First-principles data

With r²SCAN+rVV10, we obtain for one N2 molecule in sp²-hybridized amorphous BN (at one cell's bottleneck, in a ring of 5 B and 5 N atoms, centred 1.93 Å from the nearest atom of the undisturbed glass, closest contact N to B 1.95 Å, at the transition state) (remark: the glass is a bond-switching model; for the intact gas, which may also react with the glass) a rigid-host harmonic ω_max of the guest of 2160 cm⁻¹, a 2nd highest harmonic normal-mode frequency of the gas species with the glass network fixed of 500 cm⁻¹, a harmonic vibrational frequency of the guest's 3rd highest mode with the glass atoms frozen of 490 cm⁻¹, a 4th highest harmonic frequency of the guest (host atoms fixed) of 460 cm⁻¹ and a 5th highest harmonic frequency of the guest (host atoms fixed) of 400 cm⁻¹.
With r2SCAN meta-GGA, we obtain for a freestanding 0.64-nm-thick (0001)-oriented thin film of Ru (space group P6_3/mmc) (at 300 K, for charge transport in the [11-20] direction in a slab of 3 atomic planes) (remark: not checked against measurements) a width-normalised Sharvin conductance G_Sh/W of 13.5 G₀/nm, a Sharvin conductance per unit area of 1.63 ×10¹⁵ S/m², a (G_bal/A)/(G_bal/A)_bulk of 1.12 and a conductivity relative to bulk at the same constant relaxation time of 0.967.
With r2SCAN meta-GGA, we obtain for an O atom (bonded to 1 In, 1 Ga and 2 Zn; 2.69 Å from the defect) at an O vacancy holding one H (charge -1; as H on metal; the missing O was bonded to 1 In and 2 Ga; nearest metals Ga at 1.5 Å, Zn at 1.6 Å, Zn at 2.3 Å, Ga at 2.5 Å and Ga at 3.0 Å) in amorphous InGaZnO4 (remark: not checked against measurements; a learned potential made the glass; metals trap two of the electrons, and in HSE06 such forms are almost never as stable as charge +1; without the cell's charged background, about 0.2 eV higher per unit of positive charge; with the core hole its sign may differ) an O 1s binding energy shift without final-state effects, relative to the O average in the defect-free film of 0.50 eV and an initial-state ΔBE(O 1s) vs. the same atom without the defect of 0.12 eV.
With RPBE//rev-vdW-DF2, we obtain for cyclopentadiene dehydrogenation (CpH* → (Cp)* + H*) on Si-terminated TaSi2(10-12) (remark: not checked against measurements) an energy change of the surface reaction, each species adsorbed on its own of 0.08 eV.
Calculations on the migration of a lattice Nb atom into a neighboring V_Nb site in NbSi2 (space group P6_222) (3.25 Å hop along (0.5, 0, -0.33) in fractional coordinates) with RPBE (remark: not checked against measurements) yield a migration barrier of 4.53 eV.
With HSE06 on r²SCAN geometries, we obtain for a Zn atom (bonded to 4 O; 3.65 Å from the defect) at interstitial H (charge +1; as a hydroxyl; nearest metals In at 2.3 Å, In at 2.6 Å, In at 2.7 Å, In at 2.7 Å and Ga at 3.0 Å) in amorphous In-Ga-Zn oxide (In:Ga:Zn = 2:2:1) (remark: such values missed their lab check; a learned potential made the glass; includes a lasting rearrangement of the glass) a QCC C_Q for Zn-67 of 29.4 MHz.
Calculations on N on O's site in amorphous In-Ga oxide (In:Ga = 2:1) (mean over sites) with HSE06 (relaxed in HSE06) (remark: a learned potential made the glass; not checked against measurements, and a related check on crystals missed; the RPA puts such levels lower in energy) yield a (+/−) charge transition level below the CBM of 0.57 eV.
With collision-limit rate theory on PW6B95-D3(BJ)//ωB97X-D3(BJ), we obtain for the insertion reaction ScCl3 + SiF2 → Sc(SiClF2)Cl2 in the gas phase (remark: the same calculation in ωB97M-V missed its lab check on rates; no saddle was found, and the real rate may be far lower; one step's saddle wasn't found in DFT; may be far slower at low pressure; the bond is only partly broken in the product) an upper bound on log10 k_HPL at 100 °C (k in cm³/molecule/s) of -9.5, an upper bound on log10 k_HPL at 200 °C (k in cm³/molecule/s) of -9.4, an upper bound on log10 k_HPL at 300 °C (k in cm³/molecule/s) of -9.4 and an upper bound on log10 k_HPL at 400 °C (k in cm³/molecule/s) of -9.4.
Calculations on the reaction Si-H* + AlMe2Cl → Si-AlMeCl* + CH4 (ligand exchange on a hydrogen-ended surface) on dimerized silicon (100)-(2×1) with one Si–H bond per dimer atom (computational cell spanning 1.18 nm^2) with transition-state theory on HSE06-D3(BJ)//r²SCAN+rVV10 (remark: not checked against measurements) yield a log10 surface reaction rate constant (s⁻¹, from the adsorbed state, 300 °C) of 1.9 and a log10 surface reaction rate constant (s⁻¹, from the adsorbed state, 400 °C) of 3.4.
Calculations on the gas-phase reaction CH2CHOH → CH2CO + H2 with transition-state theory on PBE0-D3(BJ) with Lindemann falloff (remark: the same calculation in ωB97M-V missed its lab check on main-group rates) yield a log10 of the rate constant in s⁻¹ at 300 °C in 100 Pa of N2 of -17.6.
Calculations on V_O in a-In2O3 (N = 180 atoms, sample 4, E_F − E_CBM = 0, with respect to ½O2) with DD-PBE0 (remark: a learned potential made the glass; not checked against measurements; the highest saddle's energy is only estimated) yield a sum of the lowest formation energy and the long-range migration barrier, charge +2 of 2.63 eV.
Calculations on rocksalt ZnO (stress-free, space group Fm-3m, pseudocubic axes a ≤ b ≤ c) with PBEsol on r²SCAN+rVV10 geometries (remark: not checked against measurements) yield an average zinc Born charge along a of 2.39 e, an average Born dynamical charge of Zn along b of 2.39 e, a site-averaged BEC of Zn along c of 2.39 e, an average oxygen Born charge along a of -2.39 e, an average Born dynamical charge of O along b of -2.39 e and a site-averaged BEC of O along c of -2.39 e.
With HSE06 hybrid DFT, we obtain for YCuSb2 (space group P4/nmm) (r2SCAN-relaxed structure) a ⟨v_F⟩ of 10.9 ×10⁵ m/s.
Calculations on the reaction Hf(NMe2)4 → Hf(NMe2)3* + NMe2* (dissociative adsorption) on InP(110) surface, no adsorbates or surface termination groups (1.47 nm² simulation cell) with r²SCAN+rVV10 yield a change in the pre-reaction adsorption energy on including ZPE of 0.04 eV and a zero-point vibrational contribution to the energy of reaction, with the separated reactants as the zero of energy and the product as the final state of 0.01 eV.
Calculations on an ordered monolayer of the phosphonic acid C8H19O3P (R-PO(OH)2 → RPO3* + H2, R = octyl) on pristine (110) facet of Mo (4.77 molecules/nm², 1 per cell) with rev-vdW-DF2 (remark: this kind of calculation missed its lab check) yield a monolayer thickness d between the uppermost atoms of the uncoated substrate and of the molecules, neglecting H of 11.4 Å.
With HSE06 on r²SCAN geometries, we obtain for 4H-SiC:Sn (P63mc, [Sn] = 1.0×10²¹ cm⁻³, 2.08% of Si sites) (neutral impurity under periodic boundary conditions, hexagonal-layer site surrounded by 4 C, site-symmetry group 3m, cell held at the undoped r2SCAN lattice, without spin-orbit coupling) (remark: not checked against measurements; another form is close in energy, and other methods may prefer it) a valence-band shift ΔE_v relative to the undoped crystal, aligned at the host cores of 0.001 eV, an unfolded spectral weight of the valence band maximum of 97 %, a Sn contribution to the valence band maximum of 1.5 %, a doping-induced conduction band edge shift (aligned at the host cores) of 0.011 eV, a spectral weight P_Km(k) of the conduction band edge state of 98 % and a fraction of the conduction band edge state on tin of 1.9 %.
With r²SCAN+rVV10, we obtain for a Cl atom (in Cl3Zr; bonded to Zr, and to Hf of the surface; Cl-Zr 2.61 Å, Cl-surface Hf 2.71 Å) of the adsorbed product of the step O-H* + ZrCl4 → O-ZrCl3* + HCl on hydroxylated (-111) face of monoclinic-phase HfO2 bearing 2.3 terminal and 2.3 bridging OH groups per square nanometer (coverage 0.76 × 10¹⁴ cm⁻²) (remark: the product may have lower forms) a perpendicular height above the outermost heavy atom of the adsorbate-free substrate of 0.9 Å.
With r²SCAN-D4//PBE0-D3(BJ), we obtain for the gas-phase reaction TeH(SiMe3) → Te + SiHMe3 (remark: not checked against measurements; spin-orbit coupling is treated only roughly) an enthalpy of reaction at 298 K of 171.1 kJ/mol.
Calculations on polar o-ZrO2 co-doped on the cation sublattice with Al (6.25%) and W (3.12%) (zero external stress, random alloy modelled by one Zr29Al2WO64 SQS) with r2SCAN meta-GGA (remark: not checked against measurements) yield a mean high-frequency relative permittivity of 4.95.
With DFT-LDA, we obtain for GaN (wurtzite), Sc content 16.7% of all cation sites, adjacent basal planes filled in turn by Sc (no external stress, supercell composition Ga40Sc8N48, one polar domain) (remark: not checked against measurements) a stiffness coefficient C11 of 326 GPa, a stiffness coefficient C12 of 133 GPa, a stiffness coefficient C13 of 113 GPa, a stiffness coefficient C33 of 341 GPa and a stiffness coefficient C44 of 71 GPa.
Calculations on a single Ru adatom on bare IrO2(110) (unreacted with the surface) with RPBE (remark: the same calculation in r2SCAN+rVV10 missed its lab check; may include a change of the surface itself; the thin slab distorts) yield an energy gain on adsorption of an isolated atom, E(slab) + E(free atom) − E(adatom/slab) of 3.40 eV.
Calculations on the gas-phase oxidative addition MoCp(CO)(NO) + HCl → MoHCpCl(CO)(NO) with transition-state theory with Eckart tunneling on CCSD(T)//ωB97X-D3(BJ) (ωB97X-V for some structures) (remark: the same calculation in ωB97M-V missed its lab check on rates; in ωB97M-V at 300 °C it's limited by collisions, so only an upper bound; overstated, as the saddle lies below the reactants; may be far slower at low pressure; its basis overbinds saddles with such heavy atoms, so the barrier is probably too low) yield a base-10 logarithm of the limiting high-pressure rate constant k_∞ in cm³ molecule⁻¹ s⁻¹ at 100 °C of -9.4, a base-10 logarithm of the limiting high-pressure rate constant k_∞ in cm³ molecule⁻¹ s⁻¹ at 200 °C of -9.4, a base-10 logarithm of the limiting high-pressure rate constant k_∞ in cm³ molecule⁻¹ s⁻¹ at 300 °C of -9.3 and a base-10 logarithm of the limiting high-pressure rate constant k_∞ in cm³ molecule⁻¹ s⁻¹ at 400 °C of -9.3.
With a collision-limit estimate on PBE0-D3(BJ), we obtain for the gas-phase reaction Sb(OiPr)3 → Sb(OiPr)2 + OiPr (remark: not checked against measurements) an upper-limit estimate of log10(k_∞ / s⁻¹) at T = 200 °C of -13.9, an upper-limit estimate of log10(k_∞ / s⁻¹) at T = 300 °C of -8.0 and an upper-limit estimate of log10(k_∞ / s⁻¹) at T = 400 °C of -3.8.
With LAK on r²SCAN geometries, we obtain for an O atom (bonded to 1 In, 1 Ga and 2 Zn; 3.18 Å from the defect) at an O vacancy holding two H (charge +2; as one H on metal and a hydroxyl; the missing O was bonded to 1 In, 2 Ga and 1 Zn; nearest metals Zn at 1.8 Å, In at 2.0 Å, Ga at 2.4 Å, Ga at 2.8 Å and Ga at 3.2 Å) in amorphous In-Ga-Zn oxide (In:Ga:Zn = 1:2:1) (remark: such values missed their lab check; a learned potential made the glass; includes a lasting rearrangement of the glass) a ¹⁷O C_Q of 2.40 MHz.